cesium lead fluoride Cs₂PbF₈ (space group No. 12) / r²SCAN / Cs 5p electron count per atom (filled states) 6.0 / centre of gravity of the occupied Cs 5p states with respect to the top of the valence band -4.09 eV / Pb 6s electron count per atom (filled states) 0.8 / centre of gravity of the occupied Pb 6s states with respect to the top of the valence band -5.44 eV / Pb 6p electron count per atom (filled states) 0.6 / centre of gravity of the occupied Pb 6p states with respect to the top of the valence band -2.03 eV
Ba₄Sr₅ intermetallic (space group No. 193) / r²SCAN / avg. Bader charge (Ba) 0.36 e / avg. Bader charge (Sr) -0.27 e
V₁₃W₃ intermetallic (space group No. 38) / r²SCAN / interband contribution to ε2 at 0.5 eV 32 / interband contribution to ε2 at 0.75 eV 14 / interband contribution to ε2 at 1 eV 13 / interband contribution to ε2 at 1.25 eV 15 / interband contribution to ε2 at 1.5 eV 18 / interband contribution to ε2 at 2 eV 23
zirconium niobium carbide Zr₄NbC₄ (space group No. 87) / r²SCAN / optical dielectric constant (real part, 633 nm) 3.3 / ε2 at 633 nm 16
hafnium ruthenium antimonide Hf₆RuSb₂ (space group No. 189) / r²SCAN / elastic constant C11 216 GPa / elastic constant C12 108 GPa / elastic constant C13 90.1 GPa / elastic constant C33 193 GPa / elastic constant C44 86.8 GPa
holmium bromide HoBr₃ (space group No. 12) / r²SCAN+rVV10 / electron effective mass parallel to the layers 0.91 mₑ / electron effective mass for density of states calculations 1.2 mₑ / effective density of states for electrons at T = 300 K 3.5e+19 cm^-3 / energy separation between the two lowest conduction bands 0.21 eV / mh* 1.7 mₑ / in-plane hole effective mass m*h,∥ 4.3 mₑ
hafnium rhodium germanide HfRh₃Ge₂ (space group No. 194) / r²SCAN / Ge 4p electron count per atom (filled states) 2.8 / centre of gravity of the occupied Ge 4p states with respect to the Fermi energy -4.44 eV
Ba₅Ca₄ intermetallic (space group No. 139) / r²SCAN / maximum ρλ over the transport axes 69.0 ×10⁻¹⁶ Ω m²
bismuth cobalt titanium oxide Bi₂CoTiO₆ (space group No. 14) / r²SCAN+U / site-averaged Co spin moment (incl. induced contributions) 3 Bohr magnetons
barium titanium antimonide Ba₄TiSb₄ (space group No. 137) / r²SCAN+SOC / r²SCAN bandgap including SOC 0.71 eV
LiCa₃P₂H (space group No. 62) / r²SCAN / distance between the nearest lithium and hydrogen atoms 2.02 Å / distance between the nearest calcium and hydrogen atoms 2.31 Å / distance between the nearest lithium and phosphorus atoms 2.46 Å
ZnTi(SO4)3 (space group R3c) / r²SCAN / cell volume per atom 13.6 Å^3/atom